Calculated properties

When Np-237 Mossbauer data on Fe$_{2}$NpSi$_{2}$ in I4/mmm is calculated with r2SCAN, the isomer shift at Np nuclei (NpAl$_{2}$ standard) is 7 mm/s.

When the 237Np Mössbauer spectrum of RbLiNp2Se4 in Cmcm is calculated with r²SCAN+rVV10, the isomer shift at Np nuclei (NpAl$_{2}$ standard) is 24 mm/s.

We ran r2SCAN on Np-237 Mossbauer data on K$_{4}$NaNp$_{3}$O$_{8}$ in R$\bar{3}$m and found that its isomer shift at Np nuclei (NpAl$_{2}$ standard) is 3 mm/s.

We ran r²SCAN+rVV10 on Np-237 Mossbauer data on La$_{3}$NpRb$_{3}$Se$_{8}$ in R$\bar{3}$m and found that its isomer shift at Np nuclei (NpAl$_{2}$ standard) is 0.00 mm/s.

When Np-237 Mossbauer data on CuInNpSe$_{3}$ in Cmcm is calculated with r²SCAN+rVV10, the isomer shift at Np nuclei (NpAl$_{2}$ standard) is 3 mm/s.

We ran r2SCAN on Np-237 Mossbauer data on KNp$_{2}$RhS$_{4}$ in Cmcm and found that its isomer shift at Np nuclei (NpAl$_{2}$ standard) is 16 mm/s.

We ran r²SCAN+rVV10 on the 237Np Mössbauer spectrum of Rb2LaNpSe4 in P2/m and found that its isomer shift at Np nuclei (NpAl$_{2}$ standard) is 24 mm/s.

We ran r²SCAN+rVV10 on Np-237 Mossbauer data on Np$_{2}$RbS$_{8}$Sb in Cm and found that its isomer shift at Np nuclei (NpAl$_{2}$ standard) is 2 mm/s.